We ran hybrid DFT (HSE06) on ScIrCoSn (F-43m) and found that its computed energy gap is 0.00 eV.